First-principles data

We ran LAK on r2SCAN geometries on an In atom (bonded to 6 O; 2.49 Å from the defect) at an O vacancy (charge +2; the missing O was bonded to 2 In and 1 Ga; nearest metals Ga at 1.8 Å, In at 2.0 Å, In at 2.5 Å, In at 3.4 Å and Zn at 3.5 Å) in amorphous In-Ga-Zn oxide (In:Ga:Zn = 3:1:1) (remark: such values missed their lab check, which had only other elements; a learned potential made the glass; includes a lasting rearrangement of the glass) and found that its quadrupole coupling C_Q of ¹¹⁵In is 170 MHz.
When Si₃H₈* dissociation to SiH₃SiHSiH₃* + H* over Br-precovered (8.8 nm⁻²), Si-terminated C54-TiSi₂(111) (1.36 nm² surface supercell) is calculated with rev-vdW-DF2 (remark: this method missed its lab check on clean surfaces' barriers; the layer has a lower arrangement that the search missed; the surface itself rearranges; counts from the reactant's rearranged layer; the top may be too high, as its layer is in a higher form than the reactant's; the search may have missed a lower arrangement of the layer; may include a further rebuilding of the surface; the layer is metastable; it binds differently on the clean surface; the clean surface's value is doubtful), the energy of the transition state less that on the clean surface, both relative to the gas is 2.40 eV.
We ran r2SCAN+rVV10 on rescaled rev-vdW-DF2 geometries on hydrogen diffusion from below toward the Pt(111) surface (H coverage 10.6 nm⁻² (5 per cell), least strongly bound atom, lowest-energy site at depth 2.15–4.3 Å → lowest-energy subsurface site at depth ≤ 2.15 Å, others stay on the surface) (remark: not checked against measurements) and found that its overall barrier (without zero-point energy) is 0.07 eV.
We ran r2SCAN meta-GGA on a Si dangling bond (backed by two Si and one Ge, a centre of the Pb family) near the interface of SiO₂/Si₀.₅Ge₀.₅(001) strained to Si (0.9 Å into the Si0.5Ge0.5 from interface 1, total charge 0, reaction: Si• + HF → Si-F + H) (remark: one path at one site in one model; the released atom ends up bonded, not free; an end point may not be fully relaxed; the path dips below its end; not checked against measurements) and found that its energy of the final state relative to the neutral dangling bond alone and HF in the gas is -0.38 eV.
We ran optB88-vdW//rev-vdW-DF2 on CH₂CH₂NCH₂ adsorbed on the (10-11) facet of Ni₂Al₃ with Al as the terminating layer (remark: the same calculation in rev-vdW-DF2 missed its lab check) and found that its formation energy (against CH4(g), NH3(g) and H2(g)) is 1.51 eV.
When cleavage along the (11-22) plane of hexagonal AlN [P6₃mc] (wurtzite, interlocking corrugated cut (0.31 Å interlock), Al termination facing N termination) is calculated with r2SCAN meta-GGA (remark: this cut was chosen for its relaxed work, and a flat one may break fewer bonds), the density of broken bonds is 19.0 per nm².
When inward diffusion of Si at the stepped Mo(321) surface (1.8 Si atoms/nm², from its most stable site on the surface to that 2.15 to 4.3 Å deep) is calculated with BEEF-vdW + harmonic transition-state theory on rescaled rev-vdW-DF2 geometries and vibrations (remark: not checked against measurements; a whole plane shifted sideways, so it may depend on the slab's size; a lower route may have been missed; the saddle leads to a state with a displaced host atom), the log10 of the rate constant in s⁻¹ (200 °C) is -58.1, the log10 of the rate constant in s⁻¹ (300 °C) is -45.9 and the log10 of the rate constant in s⁻¹ (400 °C) is -37.2.
When an O atom (bonded to 2 In and 1 Ga; 3.36 Å from the defect) at an O vacancy holding one H (charge +1; as H on metal; the missing O was bonded to 3 In; nearest metals In at 2.0 Å, In at 2.5 Å, In at 3.2 Å, In at 3.3 Å and Ga at 3.5 Å) in amorphous mixed oxide of indium, gallium and zinc in the atomic proportions 3:2:1 is calculated with r2SCAN meta-GGA (remark: not checked against measurements; a learned potential made the glass; without the cell's charged background, about 0.2 eV higher per unit of positive charge; with the core hole its sign may differ), the initial-state O 1s binding-energy shift (relative to its element's mean in the defect-free film) is 0.03 eV and the initial-state O 1s binding-energy shift (relative to the same atom without the defect) is -0.01 eV.
We ran RPBE//r2SCAN+rVV10 on the removal of one surface atom as AlBr3(g) on initially clean amorphous Al₂O₃ after adsorption of 2.7 HBr/nm² (surface unit cell of 1.11 nm²) (remark: not checked against measurements; a rebuilt layer, which a real surface needn't reach; an upper bound; one patch of a glass that a learned potential made) and found that its removal energy (at the easiest site found, with any ligands taken from the surface) is 5.59 eV.
We ran RPBE//r2SCAN+rVV10 on the reaction Al(CH3)3(g) → Al(CH3)2* + CH3* (dissociative adsorption; Al(CH3)2 goes to the P atom and CH3 to the In atom) at two top atoms that face each other across a trough (bare In and bare P) on clean InP(110) (1.47 nm² cell) (remark: not checked against measurements) and found that its adsorption energy before reaction (negative if bound) is -0.22 eV.
When the etch step *Ti + *OH + HF(g) + NH3(g) → *Ti-F + H2O(g) + NH3(g) (HF turning OH into H2O, with NH3 as the proton's relay, with its F going to Ti) on hydroxylated tetragonal SrTiO₃(001) with SrO termination, carrying 3.3 OH in Sr–Sr bridge sites and 3.3 lattice OH per square nanometre (surface unit cell of 1.21 nm²) is calculated with HSE06-D3(BJ)//r2SCAN+rVV10 (remark: not checked against measurements; a higher saddle may lie on the way; the saddle covers only a later part of the step; the saddle covers only part of the step; the surface is metastable, as it has a lower form), the reverse barrier (from the adsorbed products) is 0.10 eV.
When the reaction Ti(OiPr)4 → Ti(OiPr)3* + OiPr* (dissociative adsorption) on unpassivated TiN(100) surface (surface cell area 1.16 nm²) is calculated with r2SCAN+rVV10 (remark: not checked against measurements), the adsorption energy before reaction (negative if bound) is -4.51 eV.